Computed values

[Kwant, on bands from HSE06 with spin-orbit coupling] Ga2Zn2O5 in R3m (remark: or more): tunnelling resistance at zero bias = 5 log₁₀ of Ω cm²